Computed values

- Ti2Si2O7 [C2/m, #12]: harmonic phonons in HSE06 (with PBEsol+U's Born charges) average phonon frequency (HSE06) 482 1/cm, ZPE (HSE06) 89.6 meV/atom, minimum phonon frequency over cell-doubling q-points from HSE06 (negative values denote imaginary frequencies) 93 1/cm, highest HSE06 phonon frequency 1248 1/cm, HSE06 rms displacement of Ti along one axis at 0 K 0.0392 Å, average force constant of titanium (HSE06) 282 N/m
- AlSiO3 [P-31m]: harmonic phonons in HSE06 (as a correction to r2SCAN's) average phonon frequency (HSE06) 521 1/cm, ZPE (HSE06) 97.0 meV/atom, minimum phonon frequency over cell-doubling q-points from HSE06 (negative values denote imaginary frequencies) 87 1/cm, highest HSE06 phonon frequency 1000 1/cm, HSE06 rms displacement of O along one axis at 0 K 0.0491 Å, average force constant of oxygen (HSE06) 326 N/m
- MgSn2O5 [Cmcm, #63]: harmonic phonons in HSE06 (as a correction to r2SCAN's) average phonon frequency (HSE06) 379 1/cm, ZPE (HSE06) 70.5 meV/atom, minimum phonon frequency over cell-doubling q-points from HSE06 (negative values denote imaginary frequencies) 57 1/cm, highest HSE06 phonon frequency 776 1/cm, HSE06 rms displacement of O along one axis at 0 K 0.0555 Å, average force constant of oxygen (HSE06) 234 N/m